According to r²SCAN ΔSCF on r²SCAN+rVV10 geometries, a Cl atom (bonded to Zr, and to Hf of the surface; one of 2 alike) of intact adsorbed ZrCl4 on fluorinated monoclinic HfO2(001) surface with 7.6 bridging F atoms per nm² (coverage 0.95 × 10¹⁴ cm⁻²) (remark: not checked against measurements; one of several forms of this termination; the surface is metastable, as it has a lower form) has a core-level Cl 2p3/2 binding-energy shift (relative to Cl bonded to Zr in gaseous ZrCl4) of -1.32 eV, an initial-state part of the Cl 2p3/2 shift (relative to Cl bonded to Zr in gaseous ZrCl4) of -0.22 eV and a final-state (screening) part of the Cl 2p3/2 shift (relative to Cl bonded to Zr in gaseous ZrCl4) of -1.10 eV.